compound, space group, method, result
MgTa₄H₆, "R-3m, No. 166", r²SCAN, density 11.48 g/cc; formation energy ΔEcp relative to the most competing phases 202 meV atom⁻¹; cohesive energy (E_coh) 4.34 eV atom⁻¹; N(EF) 0.28 per eV per atom
AgZr2S3Cl3, P31m, GW (G0W0@r²SCAN), computed Eg 3.36 eV
GaTiO₃I, "R-3, No. 148", "r²SCAN with independent particles and G0W0's gap, at 315 nm", birefringence at 315 nm (if below the direct band gap) 0.309; refractive index n at 315 nm (below the direct band gap) 2.09
LiLuO₂, "Pnma, No. 62", r²SCAN, static dielectric constant ε0 14.0